Compound & Case & Functional & Remark & Desorption energy of the volatile etch product [eV] \\
\hline
fluorinated m-HfO$_{2}$($\bar{1}$11) with 18.3 F/nm² & reaction Hf(OCH3)3* + F* → Hf vacancy + HfF(OCH3)3(g) at a top Hf atom (originally bonded to 6 F; already out on the surface, 6.3 Å from its lattice site), reconstructed surface, 1.31 nm² cell & rev-vdW-DF2//r2SCAN+rVV10 & not checked against measurements; includes a rearrangement of the surface; the surface has many rebuilt forms, and lower ones may exist; the surface is metastable, as it has a lower form & 2.63 \\